PBEsol run on orthorhombic CoNiGeSi [Pmn2_1], same cell size and shape as IrNiGeSi (remark: doubtful) finished: density of states within about 0.2 eV of the Fermi level = 0.364 states/eV per atom
WC run on NbAu2Ag [P4/mmm] finished: density of states within about 0.2 eV of the Fermi level = 0.623 states/eV per atom, mean Fermi velocity = 5.411 10⁵ m/s
LDA run on cubic ScPdNiIn [F-43m] finished: density of states within about 0.2 eV of the Fermi level = 0.541 states/eV per atom, mean Fermi velocity = 5.591 10⁵ m/s
r2SCAN+SOC run on monoclinic NbNiPt [C2/c] finished: density of states within about 0.2 eV of the Fermi level = 0.687 states/eV per atom
LDA run on trigonal Sn2GeSi [P3m1], -0.75% (11-20) biaxial strain finished: density of states within about 0.2 eV of the Fermi level = 0.250 states/eV per atom, mean Fermi velocity = 4.314 10⁵ m/s
TM run on tetragonal Ba2MnZn2As2O2 [I4/mmm], (001) biaxial strain, ε∥ = +1%, ε⊥ = 0 finished: density of states within about 0.2 eV of the Fermi level = 0.102 states/eV per atom, spin polarisation near the Fermi level = -10.32 %, largest spin moment on one atom = 4.285 μB
r²SCAN run on tetragonal Zr2RuHg [P4/mmm] finished: density of states within about 0.2 eV of the Fermi level = 0.639 states/eV per atom, mean Fermi velocity = 3.664 10⁵ m/s
rev-vdW-DF2 run on cubic Rh6Al2B [Fm-3m] finished: density of states within about 0.2 eV of the Fermi level = 0.734 states/eV per atom
r2SCAN+SOC run on L12 AuCu3 [Pm-3m] finished: density of states within about 0.2 eV of the Fermi level = 0.258 states/eV per atom
PBEsol run on Co2Ni2GePb [P4mm] finished: density of states within about 0.2 eV of the Fermi level = 1.121 states/eV per atom, spin polarisation near the Fermi level = -59.69 %, largest spin moment on one atom = 1.003 μB
revTPSS run on HfVCN [P-6m2], on the lattice of HfNbCN (remark: doubtful: the average over energy may be far from the value at the Fermi level itself, and can even change the other way) finished: density of states within about 0.2 eV of the Fermi level = 0.223 states/eV per atom
r²SCAN run on orthorhombic TiAgInSn [Pmmm] finished: density of states within about 0.2 eV of the Fermi level = 0.461 states/eV per atom, mean Fermi velocity = 4.789 10⁵ m/s, Drude plasma energy (mean over directions) = 4.479 eV, resistivity times mean free path, ρλ (mean over directions) = 15.61 10⁻¹⁶ Ω m²
HSE06 run on trigonal Ga4N3As [P3m1], -3% [1-100] uniaxial strain finished: density of states within about 0.2 eV of the Fermi level = 0.042 states/eV per atom, energy relative to the unstrained cell = 8.900 meV/atom, uniaxial stress, positive in tension = -6.886 GPa
r²SCAN run on hexagonal ZrC2 [P6/mmm] finished: density of states within about 0.2 eV of the Fermi level = 0.293 states/eV per atom, mean Fermi velocity = 8.643 10⁵ m/s
WC run on orthorhombic LaScNi2Al4 [Amm2] finished: density of states within about 0.2 eV of the Fermi level = 0.632 states/eV per atom
LDA run on tetragonal Sc2RuIn [P4/mmm] finished: density of states within about 0.2 eV of the Fermi level = 0.371 states/eV per atom, mean Fermi velocity = 5.629 10⁵ m/s